Q: What does r2SCAN+D3(BJ) give for rhombohedral Na2PtBr6 in R-3?
A: The mean atomic volume is 28 Å^3/atom.

Q: What does Tersoff (force field) give for Si7C in Amm2 (-2% biaxial strain in the (010) plane)?
A: The strain-induced change in total energy is 8.749 meV per atom and the average in-plane stress (σxx + σyy)/2 (tensile > 0) is -4.138 GPa.